Calculated properties

PBE predicts that CaFe₂PAs (P3m1) (pressure: 4 GPa) has a magnetization M of 0.01 Bohr magnetons per atom.

PBEsol predicts that Ag₃Cd (Pnnm) (-0.5% isotropic strain within the (100) plane) has a mean density of states in a window of roughly ±0.2 eV centred on E_F of 0.269 states/eV per atom, an E_strained − E_unstrained of 0.489 meV per atom and a ⟨σ_∥⟩ (tension positive) of -0.770 GPa.

SevenNet-l3i5 (machine-learned potential) predicts that MgScAlO₄ (R3m) has an atomic volume of 11.1 Å³/atom.

PBE gives Sn₂GeTe₃ (P-3m1) (remark: doubtful: the gap is so narrow that the bands may be crossed or inverted) a calculated smallest direct gap of 0.132 eV.

PW91 predicts that Sr₂PbTi₃O₉ (P4/mmm) has a calculated band gap of 1.90 eV.

PBE predicts that ZrTiNbN₃ (I4mm) (+1% isotropic strain within the (001) plane) has a mean density of states in a window of roughly ±0.2 eV centred on E_F of 0.450 states/eV per atom, an E_strained − E_unstrained of 4.043 meV per atom and a ⟨σ_∥⟩ (tension positive) of 5.997 GPa.

PET-OMat-S (machine-learned potential) gives CrTiCN (Cm) (uniaxially strained by +2.4% along [010]) an atomic volume of 9.5 Å³/atom.

GFN1-xTB (tight binding) gives ordered W₀.₂₅Mo₀.₇₅S₂ (Imm2) (-2% isotropic strain within the (010) plane) a calculated smallest direct gap of 1.648 eV.

MACE-MPA-0 (machine-learned potential) predicts that LaY₂LuO₆ (Cm) (under biaxial strain of +1.5% in the (100) plane, other dimensions fixed) has an E_strained − E_unstrained of 6.617 meV per atom and a ⟨σ_∥⟩ (tension positive) of 4.676 GPa.

PBE+D3(BJ) predicts that 4H-carborundum (P6₃mc) (initial structure: P63mc, variant 1) has a calculated smallest direct gap of 3.347 eV. In the lab, SiC (3C, F-43m) shows a smallest direct gap of 6.0 eV (298 K).

PBEsol gives a two-dimensional crystal of HfSnS₂Se₂ (+1.5% uniaxial strain along the shortest lattice vector) an E_strained − E_unstrained of 1.729 meV per atom and an in-plane uniaxial stress (+ tensile, − compressive) of 0.965 N/m.

PBEsol gives ordered MgPbSe₀.₅Te₁.₅ (Fmm2) a heat of formation of -0.50 eV per atom.

PBE predicts that TiCr3O6 (R3) has a heat of formation of -2.21 eV per atom.

PET-OMAD-S+D3(BJ) (machine-learned potential) gives InGa3Al2N6 (Cm) a B_0 of 182 GPa.

PBE+U gives La₄AgVO₈ (Cmmm) an atomic volume of 15.2 Å³/atom.

MACE-MPA-0 (machine-learned potential) predicts that ordered Ta₀.₇₅Nb₀.₂₅C (Cmmm) (uniaxially strained by -1% along [010]) has an E_strained − E_unstrained of 2.348 meV per atom and a uniaxial stress σ (positive in tension) of -6.778 GPa.

PBEsol gives ordered Ge₀.₄₃₇₅Si₀.₅₆₂₅ (P3m1) (remark: doubtful: it includes the strain energy of another functional's geometry) a heat of formation of 0.02 eV per atom.

PBE gives CsBa₂AsBr₂ (P-6m2) (+1.5% isotropic strain within the (0001) plane) a lowest ω_opt(Γ) (< 0 if imaginary) of 26.62 cm⁻¹.

PBE predicts that Ti₂SiN (R-3m) (under biaxial strain of +2.25% in the (11-20) plane, other dimensions fixed) has a mean density of states in a window of roughly ±0.2 eV centred on E_F of 0.699 states/eV per atom, an average Fermi velocity of 3.827 10⁵ m/s, an E_strained − E_unstrained of 14.90 meV per atom and a ⟨σ_∥⟩ (tension positive) of 8.035 GPa.

PBEsol gives fluorite-type mercury difluoride (pressure: 5 GPa) (remark: doubtful) a static dielectric constant κ of 9.4.

PBE+U gives AuCoSnF₇ (Cmcm) an atomic volume of 14.0 Å³/atom.

LDA gives PdAu (R-3m) (+3.6% isotropic strain within the (10-10) plane) an atomic volume of 15.8 Å³/atom.

PBEsol gives Be₃Cd₄SeTe₆ (Cm) a mean distance between the beryllium site and the 4 closest atoms of 2.462 Å.

PET-OMat-S (machine-learned potential) predicts that CaGa₂As₂ (R-3m) has an atomic volume of 23.7 Å³/atom.

LDA gives Au₄CoIn₂Sn (Pmm2) (remark: doubtful: it includes the strain energy of another functional's geometry) a heat of formation of 0.03 eV per atom.

MACE-MPA-0 (machine-learned potential) gives Nb₃CN₂ (Pmmn) an atomic volume of 11.2 Å³/atom.

LDA predicts that NaGe₃ (Pm-3m) (remark: doubtful: the k-mesh, or the interpolation on it, may be too coarse) has a mean density of states in a window of roughly ±0.2 eV centred on E_F of 0.374 states/eV per atom.

PBE gives RuCr2Pd (P4/mmm) a mean density of states in a window of roughly ±0.4 eV centred on E_F of 1.345 states/eV per atom and a maximum atom-resolved spin moment of 2.452 μB.

PBE gives CSi₃ (R3m) (under biaxial strain of +2.4% in the (0001) plane, other dimensions fixed) a mean density of states in a window of roughly ±0.2 eV centred on E_F of 0.166 states/eV per atom, an average Fermi velocity of 5.352 10⁵ m/s and a ⟨σ_∥⟩ (tension positive) of 4.489 GPa.

r2SCAN+SOC predicts that cesium hexabromostannate(IV) (Cs₂SnBr₆) (Fm-3m) has an atomic volume of 36.8 Å³/atom.

WC gives TiVO₄ (P2₁/c) a mean density of states in a window of roughly ±0.4 eV centred on E_F of 0.427 states/eV per atom, a spin polarization around the Fermi energy of 89.77 % and a maximum atom-resolved spin moment of 0.918 μB.

PBEsol gives Eu₂SrIrO₆ (Fm-3m) a mass density of 7.732 g/cm^3, an avg. NN distance r_NN of 2.159 Å, a lattice parameter along the a axis of 8.358 Å and a mean distance between the europium site and the 12 closest atoms of 2.960 Å.